Calculations on HfMo2 (I4/mmm, No. 139) with r2SCAN yield a 5d orbital population per Hf atom (occupied states) of 3.0, an occupied Hf 5d band center relative to the Fermi level of -1.94 eV, a 4d orbital population per Mo atom (occupied states) of 5.3 and an occupied Mo 4d band center relative to the Fermi level of -2.06 eV. Calculations on NbCo3Al2 (P4/mmm, No. 123) with r2SCAN yield a slope of ln(magnetic moment) vs. ln(volume) of 3.48 and a K of 158 GPa. Calculations on KCr3S5 (C2/m, No. 12) with r²SCAN shifted to the HSE06 gap yield a zero-frequency electronic refractive index of 2.74, a clamped-ion dielectric permittivity ε(∞) of 7.52, a refractive index at 589 nm of 3.11, a birefringence in the long-wavelength limit of 0.159, a birefringence at 589 nm of 0.245 and a threshold energy for direct absorption of 1 per micrometer of 2.48 eV. Calculations on Y2Rh5GaB2 (P4/mbm, No. 127) with r2SCAN yield a minimum Rh–B interatomic distance of 2.23 Å, a minimum Rh–Ga interatomic distance of 2.69 Å and a minimum Y–B interatomic distance of 2.70 Å. With r2SCAN, we obtain for SrCa12 (I4/mmm, No. 139) an average atomic basin volume of strontium from Bader analysis of 33.4 Å³ and an average atomic basin volume of calcium from Bader analysis of 38.6 Å³. Calculations on ordered Mg0.5Cd0.5Te (I-42d, No. 122) with r²SCAN+rVV10 yield an avg. Bader charge (Mg) of 1.60 e, an avg. Bader charge (Cd) of 0.62 e and an avg. Bader charge (Te) of -1.11 e. Calculations on C22H29BO4 (P1, No. 1) with r²SCAN+rVV10 yield a volume per atom of 8.7 Å³/atom. Calculations on TbDyS2Cl2 (Pmm2, No. 25) with r²SCAN+rVV10 shifted to the HSE06 gap yield a zero-frequency electronic refractive index of 2.10, a clamped-ion dielectric permittivity ε(∞) of 4.40, a refractive index at 589 nm of 2.18, a birefringence in the long-wavelength limit of 0.180, a birefringence at 589 nm of 0.226 and an Abbe value of 19.